Q: What does rev-vdW-DF2 give for SiH3CH3 on Mo3Si(110) with Si termination and an Cl precoverage of 8.9 per nm² (1.35 nm² cell) (remark: this method missed its lab check on clean surfaces; it binds differently on the clean surface)?
A: The change in adsorption energy from the clean surface (positive if weaker) is 1.22 eV.

Q: What does ωB97M-V//ωB97X-D3(BJ) give for gaseous VH(OEt)3 (name: triethoxohydridovanadium)?
A: The V 3d share of the extra electron's orbital in the relaxed anion is 88 %, the O 2p share of the extra electron's orbital in the relaxed anion is 6 %, the share of the extra electron's orbital in the relaxed anion that lies outside the free atoms' occupied shells is 4 % and the root-mean-square radius of the extra electron's orbital in the relaxed anion is 1.1 Å.

Q: What does rev-vdW-DF2 give for an ordered monolayer of the carboxylic acid C13H23F3O2 (R-COOH → RCOO* + ½ H2, R = 12,12,12-trifluorododecyl) on bare Ag(111) surface (4.63 molecules per nm², 1 per cell) (remark: this kind of calculation missed its lab check; such changes were mostly too negative)?
A: The change in work function on coating is 1.09 eV.

Task: estimate the ωB97M-V//r2SCAN+rVV10 result for the reaction O-H* + Cu(hfac)2 → O-Cu(hfac)* + Hhfac (first ligand exchange) on hydroxylated m-HfO2(-111) (2.3 terminal OH nm⁻², 2.3 bridging OH nm⁻²) (1.31 nm² cell) (remark: not checked against measurements).
Answer: reaction energy (from the separated reactants to the separated products) -0.39 eV, reaction energy (from the separated reactants to the separated products, at the best site found) -0.49 eV, reaction energy (from the separated reactants to the adsorbed products, before desorption) -1.71 eV and desorption energy of the gaseous product 1.32 eV

Task: estimate the LAK on r2SCAN geometries result for an O atom (bonded to 1 In, 1 Ga and 2 Zn; 3.74 Å from the defect) at an O vacancy with one H 2.7 Å away (charge -1; as H on metal; the missing O was bonded to 1 Ga and 2 Zn; the metals nearest to the vacant site are Ga at 1.4 Å, Zn at 1.8 Å, Ga at 2.9 Å, Zn at 3.4 Å and Ga at 3.7 Å) in InGaZnO4 in a low-density amorphous state at 5.53 g/cm³ (remark: such values missed their lab check; a learned potential made the glass; metals trap two of the electrons, and in HSE06 such forms are almost never as stable as charge +1).
Answer: quadrupole coupling C_Q of ¹⁷O 2.41 MHz

Q: What does HSE06 on r2SCAN geometries give for a Zn atom (bonded to 4 O; 3.44 Å from the defect) at an O vacancy (charge +2; the missing O was bonded to 4 Zn; nearest metals Zn at 1.9 Å, Zn at 2.0 Å, Zn at 2.2 Å, Zn at 2.5 Å and Zn at 3.4 Å) in non-crystalline In–Ga–Zn oxide with [In]:[Ga]:[Zn] = 1:1:4 (remark: such values missed their lab check; a learned potential made the glass; includes a lasting rearrangement of the glass)?
A: The quadrupole coupling C_Q of ⁶⁷Zn is 23.2 MHz.

Task: estimate the optB88-vdW//rev-vdW-DF2 result for the reaction SiHCl3* → SiHCl2* + Cl* on Si-terminated CoSi2(111) precovered with 1.8 PF3 per nm² (1.12 nm² cell) (remark: the same calculation in rev-vdW-DF2 missed its lab check on clean surfaces' barriers).
Answer: activation barrier from the adsorbed reactant 1.24 eV, reverse activation barrier from the separately adsorbed products 1.72 eV, energy of the transition state relative to the gas-phase reactant 0.61 eV and energy of the transition state less that on the clean surface, both relative to the gas 0.00 eV

Q: What does HSE06 ΔSCF on r2SCAN+rVV10 geometries give for a C atom (bonded to 3 H and C; one of 4 alike) of intact adsorbed Si(OEt)4 on GaAs(110) (clean surface) (coverage 0.74 per nm²) (remark: its lab check passed, but had no case like this)?
A: The core-level C 1s binding energy (from the vacuum level of the adsorbate-free surface, calibrated to one measured line) is 290.43 eV.

Task: estimate the PBEsol on r2SCAN geometries result for the recoil ejection of H from the surface of diamond(100)-(2×1), with one H on each dimer atom (kick along the outward normal to the H atom, which has 1 H-C bond to the surface and is outermost, 1.01 nm² cell at 0 K) (remark: the same calculation in r2SCAN missed its lab check on differences between elements' cohesive energies).
Answer: frozen-atom removal energy (to take neutral H far away with every atom frozen) 4.82 eV

Q: What does RPBE + transition-state theory with r2SCAN vibrations give for Al3Y (space group P63/mmc) (0.2 at.% excess Al) (remark: the same calculation in r2SCAN missed its lab check on diffusion in compounds; a lower path may exist)?
A: The log10 of the net-transport (not tracer) diffusivity of Y in cm²/s at 100 °C (along c) is -44.7 and the log10 of the net-transport (not tracer) diffusivity of Y in cm²/s at 400 °C (along c) is -25.5.

Task: estimate the TASK result for substitutional B at the C site near the interface between SiO2 and the polar faces of 4H-SiC (6.4 Å into the 4H-SiC from interface 1, the Si face, (0001), of 4H-SiC against SiO2) (remark: one site in one model; one charge is only metastable; the same calculation in HSE06 missed its lab check).
Answer: transition level above valence band of 4H-SiC (+1/0) -0.13 eV

Task: estimate the r2SCAN+rVV10 result for a single tantalum adatom on tungsten (110) subjected to 1.5% in-plane biaxial compression.
Answer: distance to the nearest W atom (at its lowest site) 2.52 Å, height above the clean surface's outermost atom (at its lowest site) 1.94 Å, Bader charge (at its lowest site) 0.32 e and magnitude of its Hirshfeld spin moment (at its lowest site) 0.00 μB